Compound, Space group, Case, Method, Result
Pt3Al, #127, "substitutional Sn on the Al site (Sn_Al), on 1 of 8 sublattice sites", r2SCAN meta-GGA, lattice constant a 5.513 Å; lattice constant c 7.870 Å; change in volume per atom 1.374 %
CaTi3Bi4, Fmmm, "W substituting for Ca, 1 in 4", r2SCAN meta-GGA, lattice constant a 5.929 Å; lattice constant b 10.35 Å; lattice constant c 25.50 Å; mean distance from the doped site to its 17 nearest neighbours 3.690 Å; change in volume per atom 0.219 %
In2AsSb, Pmc21, -, r2SCAN meta-GGA, lattice constant a 4.467 Å; lattice constant b 7.741 Å; lattice constant c 7.353 Å; density 5.569 g/cm³; mean distance to the nearest neighbour 2.698 Å; shortest distance between two atoms 2.650 Å
BaIr2Sn2, #67, "substitutional Al on the Sn site (Al_Sn) (4-fold site), on 1 of 12 sublattice sites", r2SCAN meta-GGA, lattice constant a 6.450 Å; lattice constant b 6.443 Å; lattice constant c 11.07 Å; mean distance from the doped site to its 4 nearest neighbours 2.589 Å; change in volume per atom -1.105 %